{"formula": "amorphous SiO2 slab bearing 4.1 surface Si-CH3 groups per nm²", "case": "reaction Mo(CO)6 → MoC6O6(CH3)* (in which the surface's Si-C bond parts, with what it took from the surface in brackets), lateral cell area 1.45 nm², under 10 Pa of gas", "xc": "transition-state theory on rev-vdW-DF2//r²SCAN+rVV10", "remark": "this method missed its lab check on sticking probabilities; may include the release of crowding strain; one patch of a glass that a learned potential made; the slab may have a lower form; with estimated vibrations", "log10 of the rate constant of the reaction from the adsorbed state in s⁻¹ (250 °C)": -18.6}